{"formula": "RbTl2Sn2Cl7", "sg": "Imm2", "xc": "HSE06", "calculated smallest direct gap [eV]": 2.89, "calculated band gap with SOC [eV]": 2.68, "calculated lowest direct energy gap with spin–orbit effects [eV]": 2.72}
{"formula": "RbSr2USe5", "sg": "Immm", "xc": "r2SCAN+rVV10", "calculated smallest direct gap [eV]": 0.85, "calculated band gap with SOC [eV]": 0.66}